Simulation summary

## Cs2PbSnCl6 (space group P4/m), -3% uniaxial strain along [110]
PET-OMAD-S+D3(BJ) (machine-learned potential) results
energy relative to the unstrained cell: 3.403 meV/atom
uniaxial stress, positive in tension: -1.105 GPa

## ZrS2 (zirconium disulfide), sheet, biaxially strained in plane by -1.5%
DFT (LDA) results
energy relative to the unstrained cell: 6.023 meV/atom
mean in-plane stress, positive in tension: -1.554 N/m

## Ni6GaAl (space group P4/mmm, tetragonal), under biaxial strain of -2% in the (001) plane
PET-OMat-S (machine-learned potential) results
energy relative to the unstrained cell: 6.341 meV/atom
mean in-plane stress, positive in tension: -4.755 GPa

## WMoSe3Te, sheet
hybrid DFT (HSE06) results
calculated smallest direct gap: 1.848 eV

## CuTe2I (space group P21/c, monoclinic), applied [001]–[010] shear of +6.75%
r2SCAN+D3(BJ) results
remark: doubtful
electron effective mass: 0.79 electron masses

## MgSn2ZnO4 (space group P4/nmm)
r2SCAN+SOC results
electron effective mass: 0.43 electron masses

## Ca2Co5C4 (space group Fmmm, orthorhombic)
DFT-PBE results
formation energy: 0.0 eV per atom

## ZnB4Ge (space group Pmmm, orthorhombic), in the unit cell of ZnB4Pb
DFT-PBEsol results
mean distance to the nearest neighbour: 2.091 Å
mean distance from the Ge site to its 12 nearest neighbours: 2.704 Å

## SiO2 (silica) (space group C2/c, monoclinic)
PBE+D3 results
remark: doubtful
hole mass (harmonic mean over directions): 3.663 m_e

## Al2PAs (space group P3m1, trigonal), applied [0001]–[1-100] shear of +1.2%
GFN1-xTB (tight binding) results
energy relative to the unstrained cell: 0.253 meV/atom
shear stress: 0.313 GPa

## ReMnAl2Sn2 (space group P-4m2, tetragonal)
DFT-PBEsol results
volume: 18 Å³ per atom

## Ag3AsO3 (space group R3c, rhombohedral)
PBE+D3 results
volume: 14 Å³ per atom